Calculated properties

(0 0 1) Ti8C2N surface (space group C2/m), 4.5 Å thick; GGA-PBEsol; work function: 4.2 eV
Cu4GaTe5 (space group R3m), (11-20) surface, 8.3 Å film; r²SCAN+SOC; work function: 5.1 eV